Calculated properties

- 4H-SiC (space group P63mc), Li on C's site, on the 2a site with 4 Si neighbours at a mean 1.89 Å: r²SCAN distance from the Li atom to its nearest neighbour, C (charge -1) 2.01 Å, displacement of the Li atom from the lattice site (charge -1) 1.48 Å